## TiMn2S6 (space group C2/m), sheet, 1 layer
LDA results
remark: doubtful: it includes the strain energy of another functional's geometry
ΔH<sub>f</sub>: -0.81 eV per atom

## strontium ruthenium silver phosphide (SrRuAgP) (space group P4/nmm), neutral V<sub>Ru</sub>, 32-atom cell
HSE06 results
N(E) within ~0.4 eV of E<sub>F</sub>: 0.333 states/eV per atom

## In3Al5P8 (space group R3m), neutral Al interstitial, 48-atom cell, from the pure elements
HSE06 results
remark: doubtful: it includes the strain energy of another functional's geometry
formation energy: 3.68 eV

## yttrium bismuth oxide (Y<sub>2</sub>BiO<sub>2</sub>) (space group I4/mmm), Cr<sub>Bi</sub>, 1 in 5
r2SCAN results
remark: doubtful: the average over energy may be far from the value at the Fermi level itself, and can even change the other way
N(E) within ~0.4 eV of E<sub>F</sub>: 0.104 states/eV per atom
DOS spin polarization near E<sub>F</sub>: 59.22 %

## SrAgIn<sub>2</sub> intermetallic (space group R-3m)
optPBE-vdW results
ΔH<sub>f</sub>: -0.31 eV per atom

## hafnium titanium nitride (Hf<sub>5</sub>TiN<sub>5</sub>) (space group C2/m), (100) surface, 4.7 Å film
PBEsol+DMFT results
largest long-lived d-shell local moment in the paramagnetic state: 0.083 Bohr magnetons
largest unscreened (instantaneous) d-shell local moment: 1.342 Bohr magnetons
ratio of the quasiparticle effective mass to the band mass: 1.026

## ordered Ta<sub>0.5</sub>Nb<sub>0.5</sub>FeB (space group Amm2), Co<sub>Fe</sub> (next to 1 B, 4 Fe, 1 Nb and 4 Ta), 1 in 10
r2SCAN results
cell length a: 3.074 Å
unit-cell parameter b: 3.221 Å
c-axis lattice parameter: 13.91 Å
avg. dopant–NN distance (10 neighbors): 2.619 Å
relative change in mean atomic volume: -0.139 %

## Pb<sub>6</sub>STe<sub>5</sub> (10-10) (space group P-3m1), 3.9 Å film
PET-OMat-S (machine-learned potential) results
specific surface energy: 0.34 J m⁻²